DFT results

Q: What does r²SCAN+rVV10 give for ordered GeSe0.8S0.2 (R3m, no. 160)?
A: The E_f is -0.19 eV atom⁻¹.

Q: What does r²SCAN give for the (010) facet of AsBePSi (Cc, no. 9)?
A: The surface formation energy is 1.09 J m-2.